Compound	Case	Theory	Remark	⁷¹Ga quadrupolar coupling constant C_Q [MHz]
am-InGaZnO<sub>4</sub>	Ga atom (bonded to 4 O; 3.98 Å from the defect) at interstitial H (charge +1; as a hydroxyl; nearest metals Zn at 2.3 Å, Zn at 2.6 Å, Zn at 2.6 Å, Zn at 2.7 Å and Ga at 2.8 Å)	HSE06 on r²SCAN geometries	such values missed their lab check; a learned potential made the glass	-30.1